First-principles data

| Crystal | Space group | System | Theory | DOS near E$_{F}$ (about ±0.2 eV) [states/eV per atom] | E$_{strained}$ − E$_{unstrained}$ [meV/atom] | Stress along the uniaxial loading direction (positive for tension) [GPa] |
|---|---|---|---|---|---|---|
| RhAg4 | I4/m | +2.4% uniaxial strain along [001], other dimensions held | MS0 | 0.501 | 4.590 | 3.788 |